{"compound": "the reaction SiCl3CH2CHCH2* → CH2CHCH2* + SiCl3* on Si-terminated NiSi2(111)", "method": "optB88-vdW//rev-vdW-DF2", "remark": "not checked against measurements", "reaction energy for separately adsorbed reactants and products [eV]": -0.40}
{"compound": "rutile TiO2", "system": "(100) film strained 25% of the way to the lattice of RuO2, space group Pnn2", "method": "GGA-PBEsol", "remark": "not checked against measurements", "ΔE_strain relative to the unstrained structure [meV per formula unit]": 6.2, "⟨σ_∥⟩ (tension positive) [GPa]": 1.9, "in-plane strain ε_a imposed through the basal lattice constant (tensile > 0) [%]": -0.69, "in-plane epitaxial strain applied through c (positive for tension) [%]": 1.31}
{"compound": "the gas-phase dissociation Au(NH3)⁺ → Au + NH3⁺", "method": "ωB97M-V//ωB97X-D3(BJ)", "remark": "not checked against measurements", "D(0 K) [eV]": 3.97}
{"compound": "methylated amorphous SiO2 (a model of SiOCH), with 2.8 Si-CH3 and 1.4 OH per nm²", "system": "reaction O-H* + Ru(tmm)(CO)3 → O-Ru(CO)3(tmm·H)* (Ru(tmm)(CO)3 = tricarbonyl(trimethylenemethane)ruthenium) at a full inhibitor layer of benzoic acid (bound by PhCOOH + OH* → C7H5O2* + H2O; 0.7 per nm²), 1.45 nm² cell", "method": "r²SCAN+rVV10", "remark": "not checked against measurements; one patch of a glass that a learned potential made; the slab may have a lower form", "apparent barrier (transition state vs. separated reactants) [eV]": 1.27, "E_a from the adsorbed state [eV]": 1.87, "shift of the transition-state energy by the inhibitor, inhibited less uninhibited surface, each at its best site [eV]": 0.82, "reaction energy before product desorption, relative to the separated reactants [eV]": 0.39}
{"compound": "zirconium disilicide", "space_group": "Cmcm, no. 63", "system": "V(Si), the 4c Si site whose nearest neighbor is Si at 2.39 Å", "method": "PBEsol + defect scattering theory", "remark": "not checked against measurements; may not be converged with the cell's size", "Δρ_0,avg/c in the dilute limit [μΩ cm per at.%]": 31.6}
{"compound": "alpha-aluminum oxide", "space_group": "R-3c, no. 167", "system": "V(O)–V(O) center, in its lowest form at each charge", "method": "r2SCAN meta-GGA", "remark": "the supercell may bias an open shell's anisotropy; not checked against measurements", "strain derivative of the defect formation energy, dE_f/dε, for biaxial tension in the (001) plane, q = +1, E_F at the VBM [meV/%]": 95, "strain sensitivity of the defect formation energy under [100] uniaxial tensile stress, signed minimum over orientations (q = +1, Fermi level at VBM) [meV/%]": 22, "upper limit over orientations of the formation energy vs. tensile strain slope, uniaxial stress along [100], charge +1, Fermi energy at the valence band edge [meV/%]": 52}
{"compound": "gaseous SiF2(NH2)", "system": "name: amidodifluorosilicon", "method": "ωB97X-D3(BJ)", "r(Si-F) (center to ligand) [Å]": 1.600, "R_Si–N [Å]": 1.707, "F–Si–F valence angle [deg]": 109, "F–Si–N angle [deg]": 107}
{"compound": "clean Si-terminated NiSi(011) surface (MnP-type structure)", "system": "cut with its top layer 0.78 Å above the next (Ni) layer, primitive surface cell", "method": "PBEsol + Boltzmann transport", "remark": "the same calculation in r2SCAN missed its lab check on pure metals", "diffusivity of surface scattering, 1 - p (0 if perfectly specular)": 0.926, "surface-scattering contribution to the resistivity–thickness product per surface, thick-film limit, averaged over current directions [μΩ cm nm]": 20.57, "dρ/d(1/t) per surface in the thick-film limit, J ∥ [100] [μΩ cm nm]": 11.49, "dρ/d(1/t) per surface in the thick-film limit, J ∥ [01-1] [μΩ cm nm]": 29.63, "diffuse scattering fraction 1 - p before relaxation (0 for specular scattering)": 0.925, "excess resistivity × film thickness per surface, thick-film limit, assuming completely diffuse surface scattering [μΩ cm nm]": 22.20}
{"compound": "adsorbed AlCl3 on Rh(111)", "method": "optB88-vdW//rev-vdW-DF2", "remark": "the same calculation in rev-vdW-DF2 missed its lab check; some starts fell apart, so it may be short-lived", "chemisorption or physisorption energy (negative if bound) [eV]": -2.13, "formation energy with Al(s), HCl(g) and H2(g) as reference states [eV]": -5.41}
{"compound": "the gas-phase dissociative electron attachment e⁻ + LaCl3(NCMe) → LaCl3⁻ + MeCN", "system": "NCMe: acetonitrile", "method": "B2GP-PLYP-D3(BJ)//ωB97X-D3(BJ)", "remark": "not checked against measurements", "thermodynamic threshold (T = 0 K) [eV]": -0.24}
{"compound": "Si(100)-(2×1), with one H on each dimer atom", "system": "C atom (in C7H7O; bonded to 3 C) of reacted benzaldehyde (turned into C7H7O (with H from the slab, on Si)), coverage 0.85 per nm²", "method": "r²SCAN on r²SCAN+rVV10 geometries", "remark": "other products may be lower", "ground-state q_Bader(C) [e]": -0.09, "Bader charge of C with the core hole (hole charge included) [e]": -1.21, "adsorbate Bader electron gain in the core-hole state (overstates charge transfer)": 0.10}
{"compound": "non-crystalline In–Ga–Zn oxide with [In]:[Ga]:[Zn] = 1:3:6", "system": "O atom (bonded to 1 In, 1 Ga and 2 Zn; 2.69 Å from the defect) at an O vacancy holding two H (charge +2; as one H on metal and a hydroxyl; the missing O was bonded to 1 In, 1 Ga and 2 Zn; nearest metals Ga at 1.9 Å, Zn at 2.0 Å, Zn at 2.2 Å, In at 3.1 Å and Ga at 3.5 Å)", "method": "r2SCAN meta-GGA", "remark": "not checked against measurements; a learned potential made the glass; without the cell's charged background, about 0.2 eV higher per unit of positive charge; with the core hole its sign may differ", "O 1s BE shift (initial state only) vs. mean O BE of the defect-free film [eV]": 0.47, "change in the atom's initial-state O 1s binding energy on introducing the defect [eV]": 0.47}
{"compound": "C", "space_group": "Fd-3m", "system": "Be on C's site", "method": "HSE06 hybrid DFT", "ZPL position for electron capture by a center of charge -1 [eV]": 3.15, "relaxation energy E_rel (electron capture, initial charge -1) [eV]": 0.30, "average phonon energy ⟨ħω⟩ for electron trapping at a defect of charge -1 [meV]": 136, "Huang–Rhys factor S (lower bound, electron capture, q = -1)": 2.2, "classical electron capture barrier for charge state -1 [eV]": 6.89, "vertical emission energy for radiative electron capture by the -1 state [eV]": 2.85}
{"compound": "zinc-blende gallium arsenide", "space_group": "F-43m, no. 216", "system": "Na(Ga)", "method": "HSE06 hybrid DFT", "r_min(Na–As), charge state q = 0 [Å]": 2.73, "Na displacement from the ideal lattice site, charge state 0 [Å]": 0.99, "r_min(Na–As), charge state q = -1 [Å]": 2.60, "Na displacement from the ideal lattice site, charge state -1 [Å]": 0.59}
{"compound": "Al(C2H5)3(ads) → Al(C2H5)2(ads) + C2H5(ads) on θ-CuAl2(001) (Al-terminated, Cl precoverage 8.2 nm⁻²)", "system": "1.46 nm² cell", "method": "harmonic transition-state theory on optB88-vdW//rev-vdW-DF2", "remark": "the same calculation in rev-vdW-DF2 missed its lab check on clean surfaces' barriers; the surface itself rearranges; may be too fast, as any rise to the separated fragments isn't counted", "log10(k_f/s⁻¹) at 200 °C": 6.8, "log10(k_f/s⁻¹) at 300 °C": 7.6, "log10(k_f/s⁻¹) at 400 °C": 8.2}
{"compound": "the gas-phase reaction EtCpH → cyclo[C(CH2)CH2CHCHCH] + CH3", "system": "EtCpH: 1-ethylcyclopentadiene", "method": "optB88-vdW//PBE0-D3(BJ)", "reaction enthalpy Δ_rH at T = 298 K [kJ mol⁻¹]": 267.5}
{"compound": "4H-SiC", "space_group": "P63mc", "system": "interstitial F next to interstitial F, in its lowest form at each charge", "method": "HSE06 hybrid DFT", "remark": "the pair may not be bound; not checked against measurements", "(0/2-) transition level above the valence band [eV]": 2.01, "dε(0/-2)/dP, referenced to the VBM [meV/GPa]": 3, "linear pressure coefficient of E_CBM − ε(0/-2) [meV/GPa]": -1}
{"compound": "the reaction Mo(C6H6)2* → Mo(cyclo[CCHCHCHCHCH])(C6H6)* + H* on Mo(110) precovered with 4.6 O per nm²", "system": "1.75 nm² cell", "method": "RPBE//rev-vdW-DF2", "remark": "any barrier to entering the layer is left out", "saddle-point energy with respect to the gaseous reactant [eV]": 0.84}
{"compound": "wurtzite Al0.75Sc0.25N containing 8.33 at.% yttrium relative to total cations", "system": "(0001) film at +3% biaxial strain, one quasi-random Al32Sc12Y4N48 cell, single domain", "method": "r²SCAN+rVV10", "remark": "this method missed its lab check", "effective d33 of a film clamped by its substrate, along the film normal [pm/V]": 19.21}
{"compound": "gas-phase reaction Ta(NEt)(NEt2)3 → Ta(NEt)(NEt2)2 + NEt2", "method": "r²SCAN-D4//PBE0-D3(BJ)", "remark": "not checked against measurements", "bond dissociation enthalpy (BDE) at 298 K [kJ mol⁻¹]": 353.1}
{"compound": "beta-silicon nitride", "system": "Ti(i), charge +2, spin 1, about S6 symmetry, nucleus: Si with 4 N at 1.72 to 1.75 Å, 4.54 Å from the atom with the most spin, mean of 6 alike", "method": "DD-PBE0 on HSE06 geometries", "∫(ρ↑ − ρ↓) dV over the atom's Voronoi cell [electrons]": 0.001}
{"compound": "gaseous WCl6", "method": "ωB97X-D3(BJ)", "total dipole moment [D]": 0.01}
{"compound": "monoclinic (P21/c) ZrO2 with Si on 6.25% of the cation sites and Sn on 6.25% of the cation sites", "system": "stress-free, one quasi-random Zr28Si2Sn2O64 cell", "method": "r²SCAN+rVV10", "remark": "the monoclinic phase is strongly distorted; a more distorted form of the stress-free monoclinic phase is lower", "effective coordination number of oxygen": 3.0, "mean bond distance of O to its bonded neighbours [Å]": 2.081}
{"compound": "YAl3N4", "space_group": "Cm, no. 8", "system": "Ge(Y), an ordered alloy", "method": "DD-RSH-CAM", "r_min(Ge–N), charge state q = +1 [Å]": 1.84, "Ge displacement from the ideal lattice site, charge state +1 [Å]": 0.04}